Simulation summary

* the gas-phase reaction Fe(CO)4(N2) → Fe(CO)4 + N2: PBE0-D3(BJ) Fe-N bond distance to the departing ligand in the reactant complex 1.877 angstrom, summed Wiberg-Mayer bond order to the departing ligand 0.43, relaxed force constant of the cleaved bond, before cleavage 181 N/m, total Bader charge of the departing ligand in the reactant complex -0.11 e, ΔE_elec for dissociation into unrelaxed fragments 135 kJ mol⁻¹